Computed values

| Formula | Theory | Result |
|---|---|---|
| chemisorbed oxygen on two monolayers of Ni on Co(0001) at +1.5% strain | HSE06 (VASP) | adsorption energy ΔE_O at θ = 1/4 ML -1.99 eV; work-function change Δφ at 1/4 monolayer 1.78 eV |
| elementary diffusion step of nitrogen along O–Si(IV)–O at the SiO$_2$/Si(110) interface with -1.2% applied strain (model A, around site 19, Si–O–Si bridge angles 139° and 147°) | PET-MAD (a learned potential) | site energy difference (final site minus initial site) -0.139 eV; migration energy barrier 1.90 eV |
| Σ5(210) grain boundary of Cu doped interstitially with S at site 1 | r²SCAN | segregation energy normalized by the number of defects -1.25 eV; grain boundary expansion 1.34 Å; resistance-area product 0.8458 fΩ m² |
| sulfur diffusion step along an O-Si⁴⁺-O linkage in +8.0%-strained amorphous SiO$_2$ (structure B, around site 107, Si-O-Si bridging angles 143° and 138°) | PET-MAD (a learned potential) | site energy difference (final site minus initial site) -1.96 eV; migration energy barrier 0.775 eV |
| W Σ5(310) GB + H_i (site 1, ×2 cell) | r2SCAN (VASP, on a learned potential's structure, coarse mesh) | segregation energy normalized by the number of defects -0.968 eV |
| Sb-on-Si defect in atomic layer 4 (site 1, next to 4 Si atoms) of the Si/amorphous Ti$_{0.50}$Si$_{0.50}$ junction, sample 11 | a tunnelling model on HSE06+SOC | log₁₀(ρ$_c$ in Ω·cm²) -9.42 |
| Ga for Ge in the film (site 11, with 5 Ti, 2 Ge and 1 Si as neighbours) at a contact of amorphous Ti0.50(Si,Ge)0.50 on Si0.5Ge0.5, sample 11 | a tunnelling model on r2SCAN (VASP, relaxed, force limit: 0.01) | log₁₀(ρ$_c$ in Ω·cm²) -9.14 |
| Σ5 twist (100) grain boundary in Co, second form, with S in hole 1 and B in hole 2 and B in hole 3 | PET-OMATPES (a learned potential) | segregation energy normalized by the number of defects -1.73 eV; specific grain-boundary energy -1.09 J/m²; grain boundary expansion 0.821 Å |
| adsorbed oxygen on a single-layer Pd skin on Ru(0001) (slab strained by +0.8%) | PET-MAD (a learned potential) | adsorption energy ΔE_O at θ = 1/4 ML -1.80 eV; differential adsorption energy of oxygen on going from 1/4 to 1/2 monolayer -1.12 eV; differential adsorption energy of oxygen on going from 1/2 to 1 monolayer 0.128 eV; frequency of the oxygen vibration normal to the surface at 1/4 ML coverage 457 1/cm |
| B for Si in plane 2 (site 1, with 4 Si as neighbours) at a contact of amorphous Hf0.50Si0.50 on Si, sample 1 | r2SCAN (VASP, relaxed, spin orbit: False) | segregation energy ΔE$_{seg}$ vs. bulk -0.667 eV; electron barrier height shift 0.355 eV; V$_{doped}$ − V$_{undoped}$ -10.9 Å³ |
| oxygen on a monolayer of Hf on Ru(0001) | PET-MAD (a learned potential) | adsorption energy ΔE_O at θ = 1/4 ML -6.24 eV; differential adsorption energy of oxygen on going from 1/4 to 1/2 monolayer -4.67 eV; differential adsorption energy of oxygen on going from 1/2 to 1 monolayer -4.44 eV; frequency of the oxygen vibration normal to the surface at 1/4 ML coverage 574 1/cm |
| O on Ir(111) under +3% strain | RPA (GPAW) | adsorption energy ΔE_O at θ = 1/4 ML -1.78 eV |
| Ga_Si at the a-Ti$_{0.50}$Si$_{0.50}$/Si contact (sample 26, plane 2, site 2, neighbours: 1 Ti, 4 Si) | PET-MAD (a learned potential, unrelaxed) | segregation energy ΔE$_{seg}$ vs. bulk -0.486 eV |
| O$_2$ on an O-precovered Pd monolayer on Au(111) (1/2 ML O) | PET-MAD (a learned potential) | O$_2$ dissociation barrier 0.00 eV; energy of dissociative adsorption of O$_2$ -2.13 eV |
| Si diffusion across the Si²⁺-O-Si²⁺ bridge with its first Si²⁺ replaced by Ge at the SiO$_2$/Si(001) interface (model A, site 10, Si-O-Si bond angle 139°, strain +6.0%) | PET-MAD (a learned potential) | site energy difference (final site minus initial site) 0.875 eV; migration energy barrier 1.96 eV |
| C atom moving along the interfacial Si(II)–O–Si(IV) linkage (across 26, 159° Si–O–Si angle) in Si(001)/SiO$_2$ with interface roughness | HSE | ΔE$_f$ referenced to the same atom in the Si crystal 4.07 eV; site energy difference (final site minus initial site) 0.339 eV; migration energy barrier 0.339 eV |
| C_Si at the a-Ti$_{0.62}$Si$_{0.38}$/Si contact (sample 1, plane 2, site 3, neighbours: 1 Ti, 4 Si) | a tunnelling model on HSE06+SOC | log₁₀(ρ$_c$ in Ω·cm²) -8.85 |
| a-Ti$_{0.62}$(Si,Ge)0.38/Si$_{0.5}$Ge$_{0.5}$ junction (sample 4) with one Ge atom of the amorphous film (site 6, next to 7 Ti and 2 Si) replaced by S | PET-MAD (a learned potential, unrelaxed) | segregation energy ΔE$_{seg}$ vs. bulk -2.16 eV |
| Sn substituting for Si in plane 3 (site 1, 4 Si neighbors) at the a-Ti$_{0.50}$Si$_{0.50}$/Si interface, wide sample 7 | r2SCAN (VASP, relaxed) | segregation energy ΔE$_{seg}$ vs. bulk 0.128 eV; electron barrier height shift -0.0518 eV; V$_{doped}$ − V$_{undoped}$ 5.41 Å³ |
| a Σ17(223) grain boundary in Cu with O in hole 1 | PET-MAD (a learned potential) | segregation energy normalized by the number of defects -0.888 eV; grain boundary expansion 0.323 Å |
| sample 6 of the Si/amorphous Ti$_{0.50}$Si$_{0.50}$ junction with Si replaced by Al at site 1 of the film (neighbour shell of 2 Ti and 4 Si) | a tunnelling model on HSE06+SOC | log₁₀(ρ$_c$ in Ω·cm²) -8.49 |
| P_Si at the a-Ti$_{0.50}$Si$_{0.50}$/Si contact (sample 14, plane 2, site 2, neighbours: 2 Ti, 3 Si) | a tunnelling model on r2SCAN (our DFT code, on VASP's structure) | log₁₀(ρ$_c$ in Ω·cm²) -9.34 |
| a-Ti$_{0.33}$(Si,Ge)0.67/Si$_{0.5}$Ge$_{0.5}$ (contact sample 4, dopant: Se on Ge, plane 5, site 3, NN: 1 Ge, 3 Si) | a tunnelling model on HSE06+SOC | log₁₀(ρ$_c$ in Ω·cm²) -9.40 |
| H$_3$Si–I bond activation via In(CH$_3$) insertion | OrbMol (a learned potential, on PBE0 structures) | complex binding energy 16.52 kJ/mol; E(TS) − E(separated reactants) for insertion 42.07 kJ/mol; reaction energy E$_{rxn}$ -103.39 kJ/mol |